First-principles data

LAK run on Li1 Na1 Nb1 S6 Ta1 [R3, #146] (remark: doubtful: it includes the strain energy of another functional's geometry) finished: ΔH_mix relative to Li2TaNbS6 (R3) and Na2TaNbS6 (R3) = 6.400 meV/atom